Computed values

DFT-PBEsol predicts that a 6-atom Mo cluster on α-cristobalite SiO2(101) with 2.4 OSiMe3 and 2.4 OH per nm² (lowest form found, unreacted with the surface) (remark: the same calculation in r2SCAN+rVV10 missed its lab check; an atom lies within the surface; may include a change of the surface itself; includes the cost of raising sunken adatoms to the surface; rests on an intact structure that is metastable against reacting with the surface) has an island binding energy per atom with respect to well-separated adatoms (> 0 if bound) of 3.89 eV and a dissociation energy for loss of one atom as an isolated adatom of 5.15 eV.